First-principles data

compound  symmetry  system  functional  E_f [eV]
LiAgAl2Se4  #82  neutral Se vacancy, pure-element reservoirs, 32-atom supercell  DFT-PBEsol  3.10